r²SCAN gives intermetallic Y2Mg3Au4 (P-3m1) an unscreened Drude plasma frequency ħω_p of 4.72 eV, a minimum unscreened ħω_p over polarizations of 4.00 eV, a lowest bulk plasmon energy of 11.76 eV, a −Re(ε)/Im(ε) at a wavelength of 633 nm of 0.87, an absorptance averaged over the solar spectrum in the opaque limit of 32 % and a visible light transmission (VLT) through a 10 nm film of 38 %.
r²SCAN gives Ca2Ni3PtP4 (P-4m2) an unscreened Drude plasma frequency ħω_p of 3.75 eV, a minimum unscreened ħω_p over polarizations of 3.10 eV, a lowest bulk plasmon energy of 18.35 eV, a −Re(ε)/Im(ε) at a wavelength of 633 nm of 0.44, an absorptance averaged over the solar spectrum in the opaque limit of 43 % and a visible light transmission (VLT) through a 10 nm film of 38 %.
r²SCAN gives intermetallic Zr2Ni9Al (P4/mmm) an unscreened Drude plasma frequency ħω_p of 2.40 eV, a minimum unscreened ħω_p over polarizations of 2.17 eV, a lowest bulk plasmon energy of 15.50 eV, a −Re(ε)/Im(ε) at a wavelength of 633 nm of 0.15, an absorptance averaged over the solar spectrum in the opaque limit of 39 % and a visible light transmission (VLT) through a 10 nm film of 15 %.
r²SCAN predicts that NbMoGe (Pnma) has an unscreened Drude plasma frequency ħω_p of 3.68 eV, a minimum unscreened ħω_p over polarizations of 3.11 eV, a lowest bulk plasmon energy of 20.94 eV, an absorptance averaged over the solar spectrum in the opaque limit of 41 %, a visible light transmission (VLT) through a 10 nm film of 20 % and a hyperbolic window width of 0.00 eV.
r²SCAN predicts that Pd3Pt2Au3 (Immm) has an unscreened Drude plasma frequency ħω_p of 5.58 eV, a minimum unscreened ħω_p over polarizations of 5.10 eV, a −Re(ε)/Im(ε) at a wavelength of 633 nm of 0.71, an absorptance averaged over the solar spectrum in the opaque limit of 29 %, a visible light transmission (VLT) through a 10 nm film of 26 % and a hyperbolic window width of 0.00 eV.
r²SCAN gives C2SiSnV4 (P-6m2) an unscreened Drude plasma frequency ħω_p of 3.43 eV, a minimum unscreened ħω_p over polarizations of 2.20 eV, a lowest bulk plasmon energy of 17.71 eV, an absorptance averaged over the solar spectrum in the opaque limit of 45 %, a visible light transmission (VLT) through a 10 nm film of 26 % and a hyperbolic window width of 0.00 eV.
r²SCAN predicts that La3MgIn2 (P-3m1) has an unscreened Drude plasma frequency ħω_p of 2.10 eV, a minimum unscreened ħω_p over polarizations of 2.03 eV, a lowest bulk plasmon energy of 11.28 eV, a −Re(ε)/Im(ε) at a wavelength of 633 nm of 0.03, an absorptance averaged over the solar spectrum in the opaque limit of 41 % and a visible light transmission (VLT) through a 10 nm film of 21 %.
r²SCAN gives intermetallic LaNi2Al (Pmmn) an unscreened Drude plasma frequency ħω_p of 3.39 eV, a minimum unscreened ħω_p over polarizations of 2.22 eV, a lowest bulk plasmon energy of 12.44 eV, a −Re(ε)/Im(ε) at a wavelength of 633 nm of 0.28, an absorptance averaged over the solar spectrum in the opaque limit of 39 % and a visible light transmission (VLT) through a 10 nm film of 29 %.